Simulation summary

α-cristobalite SiO2(101) with 4.9 single silanols per nm², band of the O-H stretch of hydrogen-bonded OH bonded to Si (one mode per cell) at the reacting site after the step O-SiMe3* + MoO2Cl2 → O-MoO2Cl* + SiMe3Cl (earlier: SiMe3(NMe2) binds at O-H and loses NMe2 as HNMe2), 1.6 nm² cell | DFT (PBEsol) (remark: not checked against measurements; the product may have lower forms; rough, from few k-points) | absolute IR intensity A per cell (E ∥ surface, both directions summed) 1300 km/mol
clean 2×1-reconstructed Si(001) surface, band of the Ge-Si stretch of SiH2 bonded to Ge and Si (mixed with the rock of SiH2 bonded to Ge and Si; rock of SiH3 bonded to Si; 2 modes per cell) at the reacting site after the step Si2H6(g) → Si2H5* + H* (at neighbouring atoms of two dimers in one row (bare Si and bare Ge)), 2.4 nm² cell | DFT (PBEsol) (remark: not checked against measurements; the product may have lower forms; less sure, as it couples to atoms that were held) | out-of-plane IR intensity per cell 1.6 km/mol
β-Si₃N₄(0001) covered with NH₂ (6.0 nm⁻²) and NH (6.0 nm⁻²), band of the rock of NH2 bonded to Si (4 modes per cell) at the reacting site before the step N-H* + Hf(MeCp)2Me(OMe) → N-Hf(MeCp)2(OMe)* + CH4, 1.5 nm² cell | rev-vdW-DF2 (remark: not checked against measurements) | out-of-plane IR intensity per cell 6.7 km/mol